DFT results

## a-InGaO (In:Ga = 1:2), Ga atom (bonded to 4 O; 2.63 Å from the defect) at an O vacancy (charge 0; the missing O was bonded to 3 Ga; nearest metals Ga at 1.5 Å, Ga at 1.6 Å, Ga at 2.6 Å, In at 3.1 Å and Ga at 3.4 Å)
LAK on r2SCAN geometries results
remark: such values missed their lab check; a learned potential made the glass
⁷¹Ga NMR quadrupolar coupling parameter C_Q: 16.7 MHz